Compound & Space group & experiment & Theory & Result \\
\hline
AlBr$_3$ & C2/m & AlBr3 (P21/c): cohesive energy 2.95 eV per atom (heats of formation), density 3.2 g/cm³ (given as relative density) & r2SCAN+rVV10 & E_above_hull 0.0 meV atom⁻¹; energy of cohesion 3.29 eV per atom; density 4.12 g cm⁻³ \\
Ni4CuAl2 & P21/m & - & r2SCAN & unscreened Drude plasma frequency ħω_p 4.48 eV; minimum unscreened plasma energy over polarizations 4.41 eV; lowest plasmon excitation energy 16.17 eV; negative of the ratio of the real to the imaginary part of the permittivity at 633 nm 0.37; opaque-surface solar absorptance α$_{sol}$ 36 %; light transmittance τ$_v$ of a 10 nm layer 28 % \\